First-principles data

When [TiF(H2O)5]²⁺ + F⁻ = [TiF2(H2O)4]⁺ + H2O in aqueous solution is calculated with ωB97M-V/SMD//B3LYP-D4 with 12 explicit outer waters (remark: this method missed its lab check; the method's mean absolute error on like measurements is 1.8 log units), the log K for binding at 25 °C is 5.4 and the ΔrG⦵(25 °C) is -30.7 kJ mol⁻¹.
We ran r²SCAN + Boltzmann transport with a constant mean free path on LaPtGe [No. 109] (DFT-r2SCAN optimised crystal structure) (remark: not checked against measurements) and found that its three-axis-averaged transverse orbital Δρ/ρ(0) at Bℓ = 100 T nm (ℓ the mean free path) is 1.4 %, its three-axis-averaged transverse orbital Δρ/ρ(0) at Bℓ = 1000 T nm (ℓ the mean free path) is 42 %, its longitudinal orbital MR ratio [ρ(B) − ρ(0)]/ρ(0) at Bℓ = 100 T nm, three-axis mean is 0.39 % and its longitudinal orbital MR ratio [ρ(B) − ρ(0)]/ρ(0) at Bℓ = 1000 T nm, three-axis mean is 10 %.
When the reaction Mo(PhEt)2 → C16H19Mo* + H* (by C-H scission; Mo(PhEt)2 = bis(ethylbenzene)molybdenum) on clean Pt(111) (slab cell with a surface area of 1.07 nm²) is calculated with rev-vdW-DF2//r²SCAN+rVV10 (remark: not checked against measurements; a structure isn't fully relaxed; its electronic state is in doubt), the ΔE, separated reactants → adsorbed products, annealed surface is -2.86 eV.
We ran B2GP-PLYP-D3(BJ)//ωB97X-D3(BJ) on the gas-phase dissociative ionization e⁻ + TiF4(NCMe) → TiF3(NCMe)⁺ + F + 2 e⁻ (NCMe: acetonitrile) (remark: not checked against measurements) and found that its thermodynamic threshold energy at 0 K is 12.19 eV.
We ran ωB97M-V//ωB97X-D3(BJ) on the gas-phase dissociative electron attachment e⁻ + tBuCOOH → (CH3)3CCO2⁻ + H (parent molecule: pivalic acid) (remark: not checked against measurements) and found that its thermodynamic threshold energy at 0 K is 1.31 eV.
When interstitial O atom at the asymmetric Σ75 interface joining (3 -4 0) and (2 -11 10) faces of fcc Cu grains, 52.2° misorientation (ML-potential energy ranking 1 of 96 (1 = lowest energy), solute loading 1.04 atoms per nm²) is calculated with r²SCAN + Landauer transport (remark: this method missed its lab check on pure metals' clean boundaries; may depend on the cell's size), the RA_doped − RA_clean is 0.084 fΩ m², the resistance–area product (RA) is 0.280 fΩ m², the ⟨R⟩, average electron reflection probability is 24.6 % and the area-normalised Landauer conductance, G/A is 0.8805 ×10¹⁵ S/m².
When substitutional indium (In_Al) near the interface in an amorphous Al2O3-on-InGaZn4O7 stack, both layers amorphous (z = 5.3 Å into a-Al2O3 (z = 0 at interface 1), bonding neighbors: 4 O) is calculated with TASK (remark: one site in one model; shallow levels aren't counted), the charge state stable throughout the band gap of amorphous InGaZn4O7 is 0.00 e.
We ran HSE06 (partly with r²SCAN force constants) + T-matrix and Boltzmann transport on O at a substitutional site (O_Ge) in diamond-cubic Ge [No. 227] (q = -2, O relaxed off-site to a vacancy–interstitial-like geometry, no electron–phonon scattering, defect density 1e20 cm⁻³) (remark: the same calculation in r2SCAN missed its lab check on dopants that give free carriers; rough, as its electronic state depends on the k-points; rough, as an atom is too loosely held to be harmonic; rough, as it relaxed to another structure than r2SCAN's; that move may be an artifact of one k-point) and found that its reduction in lattice thermal conductivity at 300 K is 62 % and its thermal resistivity increment ΔW (300 K) is 25 m K/kW.
We ran PBEsol ΔSCF on r²SCAN+rVV10 geometries on a Cl atom (in Cl3MoO; bonded to Mo, and to Al of the surface; Cl-Mo 2.42 Å, Cl-surface Al 2.39 Å; one of 2 alike) of reacted MoOCl4 (split into Cl3MoO (on Al and Ni) and Cl (on Al and Ni)) on clean NiAl(110) surface (coverage 1.08 × 10¹⁴ cm⁻²) (remark: its lab check passed, but had no case like this; other products may be lower) and found that its Cl 2p3/2 core-level binding energy relative to EF (calibrated against one experimental peak) is 199.00 eV.
We ran PBE0-D3(BJ) on r²SCAN+rVV10 geometries on the reaction Si-N + CH3OH → Si-OCH3 + H-N of one molecule with one Si-N bond in non-crystalline SiCN hydrogenated to 39 at.% H (cell formula Si36N22C28H54) (for one typical Si–N bond of length 1.77 Å, Si bound to 1 N and 3 C, departing N bound to 3 Si, Si–N–Si angles of 113° and 119° to this bond) (remark: not checked against measurements; the glass is a bond-switching model) and found that its pre-reaction complex (PRC) formation energy from the free gas molecule and the empty glass host is -0.40 eV.
When an isolated pair of neutral O and Ga atoms (lowest electronic state found, spin-unrestricted) is calculated with scalar-relativistic r²SCAN, the number of spin-up minus spin-down electrons with the atoms 0.4 Å apart is 1, the number of spin-up minus spin-down electrons with the atoms 0.45 Å apart is 1, the number of spin-up minus spin-down electrons with the atoms 0.5 Å apart is 1, the number of spin-up minus spin-down electrons with the atoms 0.6 Å apart is 1, the number of spin-up minus spin-down electrons with the atoms 0.7 Å apart is 1 and the number of spin-up minus spin-down electrons with the atoms 0.8 Å apart is 1.
We ran r²SCAN on a Zn atom (bonded to 4 O; 3.80 Å from the defect) at an O vacancy (charge 0; the missing O was bonded to 3 Ga; nearest metals Ga at 1.4 Å, Ga at 1.6 Å, Ga at 2.3 Å, Zn at 3.2 Å and Ga at 3.3 Å) in gallium zinc oxide (amorphous, 2 Ga per 1 Zn) (remark: such values missed their lab check; a learned potential made the glass) and found that its C_Q (e²qQ/h) of ⁶⁷Zn is 31.4 MHz and its quadrupolar asymmetry parameter ηQ is 0.28.
When a Ga atom (bonded to 4 O at 1.81 to 1.94 Å) in a-InGaZnO4 at a low density of 5.24 g/cm³ (defect-free quenched configuration #7) is calculated with HSE06 on r²SCAN geometries (remark: such values missed their lab check; a learned potential made the glass; the sign means little, as η is near 1), the ⁷¹Ga C_Q is 24.0 MHz.
We ran HSE on Zn on Si's site next to a vacancy of Si in diamond cubic Si [Fd-3m] (charge -1, spin 1/2, about Cs symmetry, nucleus: Si with 4 Si at 2.35 to 2.36 Å, 8.74 Å from the atom with the most spin, mean of 2 alike) (remark: the isotropic part lacks core polarization) and found that its ²⁹Si HFC Axx (principal value of smallest magnitude) is -8.76 MHz, its median-magnitude eigenvalue of A(²⁹Si) is -9.05 MHz and its ²⁹Si HF tensor principal value Aii (largest in magnitude) is -16.9 MHz.
We ran PBEsol ΔSCF on r²SCAN+rVV10 geometries on an F atom (in F3Si; bonded to Si; one of 3 alike) of reacted SiF4 (split into F3Si (on Si) and F (on Si)) on bare NiSi(010), in the setting Pnma, whose b is the shortest axis (coverage 0.89 per nm²) (remark: not checked against measurements; the thin slab distorts; the surface is metastable, as it has a lower form; other products may be lower) and found that its F 1s BE shift (after adding the work function of the surface without adsorbates, reference: F attached to Si in SiF4 vapor) is -3.81 eV.
When MeNH2 adsorbed on hydroxylated monoclinic HfO2(-111), with 2.3 terminal OH and 2.3 bridging OH per nm² (molecularly adsorbed at 0.76 per nm²) is calculated with HSE06-D3//r²SCAN+rVV10 (remark: not checked against measurements), the E_ads (negative for stable adsorption) is -1.59 eV.